Simulation summary

[r2SCAN] orthorhombic Ti2MoSi6 [C222], neutral molybdenum vacancy, 36-atom supercell: electronic density of states near the Fermi level (within about 0.4 eV) = 0.332 states/eV per atom
[r2SCAN] rhombohedral Ta2V3Mn [R-3m], niobium incorporated on the vanadium sublattice, 1/12 substitution: electronic density of states near the Fermi level (within about 0.4 eV) = 0.534 states/eV per atom
[LAK] hexagonal ZrWN2 [P-6m2]: electronic density of states near the Fermi level (within about 0.4 eV) = 0.367 states/eV per atom
[r2SCAN+SOC] ThPt2 [Fd-3m], neutral Th vacancy, 24-atom cell: electronic density of states near the Fermi level (within about 0.4 eV) = 0.533 states/eV per atom
[LDA] AgPb3 [Fm-3m]: electronic density of states near the Fermi level (within about 0.4 eV) = 0.559 states/eV per atom, highest Γ-point phonon frequency of the simulation cell = 78.98 cm^-1
[LAK] tetragonal Sr2ZrRuO6 [I4/m], fluorine incorporated on the oxygen sublattice (6-fold site), 16.7% F substitution: electronic density of states near the Fermi level (within about 0.4 eV) = 0.161 states/eV per atom, spin polarisation near the Fermi level = -80.90 %, net magnetic moment of the simulation cell (spin only) = 1 μ_B, largest atomic spin magnetic moment = 0.824 μ_B
[RPBE] delta-Al3Ni2 [P-3m1], neutral Ni vacancy, 30-atom cell: electronic density of states near the Fermi level (within about 0.4 eV) = 0.321 states/eV per atom
[PBEsol] tetragonal Ni3Cu3Al2 [P-4m2], neutral copper antisite on the nickel site (site 1 of 3), 32-atom supercell: electronic density of states near the Fermi level (within about 0.4 eV) = 0.393 states/eV per atom
[SCAN] monoclinic ordered W0.5Mo0.5Te2 [Pm]: electronic density of states near the Fermi level (within about 0.4 eV) = 0.277 states/eV per atom
[LDA] tetragonal ordered Zr0.5Ti1.5NbN3 [P4/mmm]: electronic density of states near the Fermi level (within about 0.4 eV) = 0.415 states/eV per atom
[WC] tetragonal LaRhGe3 [I4mm], gallium incorporated on the germanium sublattice (4-fold site), 1/15 substitution: electronic density of states near the Fermi level (within about 0.4 eV) = 0.322 states/eV per atom
[LDA] orthorhombic NbMo2ReS8 [Pmm2]: electronic density of states near the Fermi level (within about 0.4 eV) = 0.389 states/eV per atom
[r2SCAN] orthorhombic Nb2CN [Amm2]: electronic density of states near the Fermi level (within about 0.4 eV) = 0.481 states/eV per atom
[PW91] monoclinic HfAl3 [C2/m], gallium incorporated on the aluminum sublattice (site 1 of 3), 1/24 substitution: electronic density of states near the Fermi level (within about 0.4 eV) = 0.266 states/eV per atom
[rSCAN] orthorhombic ordered PtGe0.5Si0.5 [Pmn2_1]: electronic density of states near the Fermi level (within about 0.4 eV) = 0.231 states/eV per atom
[PBE+D3(BJ)] hexagonal TaWS4 [P-6m2], neutral sulfur vacancy (next to 3 Ta), 24-atom supercell: electronic density of states near the Fermi level (within about 0.4 eV) = 0.252 states/eV per atom